Computed values

DFT-PBEsol predicts that Cd3PbTe4 (Pm-3m) has a formation energy per atom of -0.26 eV per atom.
N12 predicts that PdS2Cl6 (P-1) (remark: doubtful: it includes the strain energy of another functional's geometry) has a formation energy per atom of -0.21 eV per atom.
SevenNet-0 (machine-learned potential) gives SrCuSe2 (P4/mmm) a formation energy per atom of -0.95 eV per atom.
BEEF-vdW gives S2V (P6_3mc, no. 186) a formation energy per atom of -0.89 eV per atom.
DFT-r2SCAN gives CdPbSn2Te4 (I4/mmm, no. 139) a formation energy per atom of -0.35 eV per atom.
DFT-PBEsol predicts that Ga5PAs3Sb (Imm2) has a formation energy per atom of -0.27 eV per atom.
DFT-r2SCAN predicts that BaP2Zr (P4/nmm, no. 129) has a formation energy per atom of -1.35 eV per atom.
r²SCAN+D3(BJ)-ATM predicts that BaOPdS2 (Cmcm, no. 63) has a formation energy per atom of -1.26 eV per atom.
DFT-PBEsol predicts that Pb6S7Se2TeZn4 (Pm, no. 6) has a formation energy per atom of -0.51 eV per atom.
r²SCAN-L gives As4Ga4InP (R3m, no. 160) (remark: doubtful: it includes the strain energy of another functional's geometry) a formation energy per atom of -0.39 eV per atom.
r²SCAN+D3(BJ) gives TiWS3Se (P3m1) a formation energy per atom of -1.11 eV per atom.
DFT-HSE06 gives BrCl3Cs3INa2 (I-4m2, no. 119) a formation energy per atom of -1.82 eV per atom.
DFT-PBEsol predicts that CoNi (Pm-3m, no. 221) has a formation energy per atom of 0.18 eV per atom.
DFT-r2SCAN predicts that Ag3Co2InRu4 (Amm2, no. 38) has a formation energy per atom of 0.27 eV per atom.
DFT (LDA) gives BaS6SnSr4 (C2/m, no. 12) a formation energy per atom of -1.98 eV per atom.
r²SCAN+D3(BJ) predicts that cytosine monohydrate (C4H7N3O2) (P2_1/c, no. 14) has a formation energy per atom of -0.26 eV per atom.